{"compound": "Fe9Ge", "space_group": "C2/m", "method": "HSE12s", "net spin moment [μB/atom]": 2.64}
{"compound": "SnGeSi2O8", "space_group": "P2", "system": "neutral O vacancy (site 1 of 4), 24-atom cell, from the pure elements", "method": "MACE-MPA-0 (machine-learned potential)", "formation energy [eV]": 4.67}
{"compound": "Cu7In6", "space_group": "R-3m", "system": "(10-11) surface, 13.3 Å film", "method": "r2SCAN+D3(BJ)-ATM", "specific surface energy [J/m2]": 0.88}
{"compound": "Rh-Co-Ni-Al compound RhCo2Ni2Al5", "space_group": "No. 123", "system": "(110) surface, d_slab = 4.0 Å", "method": "r2SCAN meta-GGA", "average distance from each atom to its closest neighbor [angstrom]": 2.465, "distance between the top and bottom atomic planes of the slab [angstrom]": 2.372, "shortest nearest-neighbor distance [angstrom]": 2.440}
{"compound": "CsNa2F3 (cesium sodium fluoride)", "space_group": "No. 71", "system": "(010) surface, d_slab = 9.1 Å", "method": "DFT-LDA", "ionization energy [eV]": 6.29}
{"compound": "ZrPd7As2 (zirconium palladium arsenide)", "space_group": "No. 69", "system": "Pt_Pd center (12-fold site), substituted fraction x = 1/21", "method": "DFT (PBEsol)", "substitutional energy [eV]": -0.29}
{"compound": "Mo2Ga2C", "space_group": "P63/mmc", "system": "Ni substituting for Ga, 1 in 16", "method": "HSE06 hybrid DFT", "density of states within about 0.4 eV of the Fermi energy [states/eV per atom]": 0.368}
{"compound": "Mg7In", "space_group": "C2/m", "system": "neutral N interstitial, 32-atom cell", "method": "DFT-LDA", "density of states within about 0.4 eV of the Fermi energy [states/eV per atom]": 0.408}
{"compound": "Li2SrSe2 (lithium strontium selenide)", "space_group": "No. 164", "system": "(11-20) surface, d_slab = 8.6 Å", "method": "HSE06 hybrid DFT", "electron affinity [eV]": 1.81}
{"compound": "Mg-In-Sn compound MgIn12Sn3", "space_group": "No. 123", "system": "Vac_In^0 center (site 1 of 5), calculated in a cell of 32 atoms", "method": "DFT (PBEsol)", "density of states within about 0.4 eV of the Fermi energy [states/eV per atom]": 0.438}
{"compound": "RbK2SnSb3", "space_group": "Cm", "system": "(010) surface, 4.3 Å film", "method": "HSE06 hybrid DFT", "electron affinity [eV]": 2.66}
{"compound": "TiRuCoGe (titanium ruthenium cobalt germanide)", "space_group": "No. 216", "system": "Vac_Co^0 center, supercell size: 32 atoms, reference: pure elements", "method": "DFT (PBEsol)", "formation energy [eV]": 0.21}
{"compound": "Ag8Cu8PO11", "space_group": "No. 21", "method": "AM05", "density of states within about 0.4 eV of the Fermi energy [states/eV per atom]": 0.324}
{"compound": "Fe-Ga compound Fe5Ga3", "space_group": "No. 65", "system": "Ru_Fe center (site 1 of 3), 5% Ru doping", "method": "r2SCAN meta-GGA", "density of states within about 0.4 eV of the Fermi energy [states/eV per atom]": 0.504, "spin polarization near EF [%]": -32.60, "total magnetic moment per cell [μ_B]": 50.93, "maximum site-projected spin moment [μ_B]": 2.821}
{"compound": "Ga4Al4AsSb7", "space_group": "No. 8", "method": "DFT (PBEsol)", "VRH shear modulus G [GPa]": 31.05, "VRH-averaged elastic modulus E [GPa]": 78.28, "Voigt-Reuss-Hill Poisson ratio ν_VRH": 0.260, "empirical Vickers hardness estimate [GPa]": 4.689}
{"compound": "Zr2TiC2 (zirconium titanium carbide)", "space_group": "No. 12", "system": "(010) surface, d_slab = 4.7 Å", "method": "DFT (PBEsol)", "specific surface energy [J/m2]": 1.86}
{"compound": "CoPdP (cobalt palladium phosphide)", "space_group": "No. 129", "method": "r2SCAN meta-GGA", "density of states within about 0.2 eV of the Fermi energy [states/eV per atom]": 0.253}
{"compound": "Ag7AuAlGeSb", "space_group": "No. 8", "method": "DFT-LDA", "density of states within about 0.4 eV of the Fermi energy [states/eV per atom]": 0.323}
{"compound": "In3Ga4As7 (indium gallium arsenide)", "space_group": "No. 146", "system": "In_i^0 center, supercell size: 28 atoms, reference: pure elements", "method": "MACE-MPA-0+D3(BJ) (machine-learned potential)", "formation energy [eV]": 2.10}
{"compound": "Y-Ni compound Y3Ni", "space_group": "No. 62", "system": "(110) surface, d_slab = 8.3 Å", "method": "DFT (PBEsol)", "average distance from each atom to its closest neighbor [angstrom]": 2.625, "distance between the top and bottom atomic planes of the slab [angstrom]": 6.651, "shortest nearest-neighbor distance [angstrom]": 2.523}
{"compound": "Co-Ni-Zn compound CoNi2Zn", "space_group": "No. 166", "system": "(10-10) surface, d_slab = 5.1 Å", "method": "HSE06 hybrid DFT", "density of states within about 0.2 eV of the Fermi energy [states/eV per atom]": 0.286, "spin polarization near EF [%]": -10.85, "maximum site-projected spin moment [μ_B]": 2.210}
{"compound": "CN(010) surface", "space_group": "No. 58", "system": "d_slab = 7.9 Å", "method": "HSEsol", "remark": "doubtful", "vacuum work function [eV]": 4.29}
{"compound": "SrRh2B2N", "space_group": "No. 139", "system": "K_Sr center, substituted fraction x = 1/5", "method": "r2SCAN meta-GGA", "density of states within about 0.4 eV of the Fermi energy [states/eV per atom]": 0.294}
{"compound": "LiFeCl4 (lithium iron chloride)", "space_group": "No. 82", "system": "(100) surface, d_slab = 11.1 Å", "method": "DFT-LDA", "maximum site-projected spin moment [μ_B]": 3.736}